Simulation summary

* barium thiosilicate (P2_1/m): r2SCAN+rVV10 shifted to the HSE06 gap refractive index at long wavelengths 2.16, electronic permittivity 4.69, refractive index at 589 nm 2.24, birefringence at long wavelengths 0.038, birefringence at 589 nm 0.041, Abbe number 22
* Mg2VNi9 (P4/mmm): r²SCAN interband ε2 (3 eV) 12, interband ε2 (5 eV) 6.1
* LaNb2N3 (Immm): r²SCAN colour CIELAB (L*) 74, colour CIELAB (a*) 1, colour CIELAB (b*) 1, colour CIELAB (C*) 2
* barium pyroarsenate (P-1): HSE06 theoretical band gap 5.59 eV
* Cu2HgSnTe3Se (Cm): HSE06 with spin–orbit coupling electron mass in the lightest direction 0.14 m_e, electron mass in the heaviest direction 0.21 m_e, electron density of states mass 0.16 m_e, effective density of conduction states at 300 K 1.6e+18 per cm³, hole mass 0.40 m_e, hole mass in the lightest direction 0.27 m_e
* Ti6Mn5Si (Pmmn): r²SCAN volume 13.7 Å³/atom
* TaFeNiRh (Pmmm): r²SCAN reflectance (450 nm) 61 %, reflectance (550 nm) 62 %, reflectance (633 nm) 60 %, reflectance (650 nm) 60 %
* PdBiAs2 (C2/m): r²SCAN mean Bader charge (Pd) -0.33 e, mean Bader charge (Bi) 0.58 e, mean Bader charge (As) -0.12 e
* Rb2Cu2SeS (Amm2): r2SCAN+rVV10 electron density of states mass 0.58 m_e, effective density of conduction states at 300 K 1.1e+19 per cm³, distance to the next conduction band 0.19 eV, hole mass 0.67 m_e, hole density of states mass 2.9 m_e, effective density of valence states at 300 K 1.2e+20 per cm³
* PaHBrCl (R3m): r2SCAN+rVV10 volume 22.0 Å³/atom
* Sr2CaPd4Zn3 (P-4m2): r²SCAN colour CIELAB (L*) 81, colour CIELAB (a*) -1, colour CIELAB (b*) 11, colour CIELAB (C*) 11
* Cs2KSn2Br7 (I4/mmm): HSE06 theoretical band gap 1.36 eV